Cu₁₇AuIn₉Ga₉O₃₆ (space group P3m1) / r²SCANh / ΔEf: -1.4 eV/atom
Ru2B (space group P-3m1) / DFT (r2SCAN) / ΔEf: 0.1 eV/atom
BiHf17Sn6O48 (space group P2) / DFT (r2SCAN) / ΔEf: -3.2 eV/atom
ZnGa₂SnAs₄ (space group I-42m) / DFT (r2SCAN) / ΔEf: -0.4 eV/atom
Al₅Si₁₈C₂₀PN₄ (space group Pm) / HSEsol / ΔEf: -0.5 eV/atom
LaPd₂ (space group Pnma) / DFT (r2SCAN) / ΔEf: -0.8 eV/atom
AgCuAl2Te4 (space group I-4) / HSE06+D3 / ΔEf: -0.4 eV/atom
nine-layer rhombohedral barium ruthenate / DFT-PBEsol / ΔEf: -1.9 eV/atom
Ti₆C₅O (space group P4/mmm) / DFT (r2SCAN) / ΔEf: -1.3 eV/atom
Cs2Ca6Au2PbSb3 (space group P4mm) / r²SCAN+rVV10 / ΔEf: -0.9 eV/atom
B₉C₂N₉ (space group Cm) / DFT (r2SCAN) / ΔEf: -1.2 eV/atom
SrHf₂O₅ (space group Amm2) / DFT (r2SCAN) / ΔEf: -3.6 eV/atom
Ta37As5Se12 (space group P4mm) / r²SCAN+rVV10 / ΔEf: -0.5 eV/atom
Cd₉In₁₄GeS₃₂ (space group R3m) / DFT (r2SCAN) / ΔEf: -0.8 eV/atom
NaPt8 (space group C2/m) / DFT (r2SCAN) / ΔEf: -0.1 eV/atom
Sr₈Mn₇VSe₈O₄₈ (space group P312) / r²SCAN+U / ΔEf: -1.9 eV/atom
AgBe6Au11O24 (space group C2/m) / r²SCAN+rVV10 / ΔEf: -1.0 eV/atom
Sr₅Al₂Sb₆ (space group Pbam) / r²SCAN+rVV10 / ΔEf: -1.0 eV/atom
SrZrSb (space group I4/mmm) / r²SCAN+rVV10 / ΔEf: -0.8 eV/atom
Ni₁₆GaSi₃₁ (space group R3m) / DFT (r2SCAN) / ΔEf: -0.3 eV/atom
Lu₃Hf₁₃AsTe₃₁ (space group P3m1) / DFT (r2SCAN) / ΔEf: -1.0 eV/atom
CsRh₄Pd₄Zn₂As₄ (space group P4/mmm) / r²SCAN+rVV10 / ΔEf: -0.6 eV/atom
Ni₅AlP (space group P4/mmm) / DFT (r2SCAN) / ΔEf: -0.5 eV/atom
B2 lanthanum arsenide / r²SCAN+rVV10 / ΔEf: -1.5 eV/atom [expt.: LaAs (NaCl structure, Fm-3m): formation enthalpy -73 kcal/mol, or -1.58 eV/atom]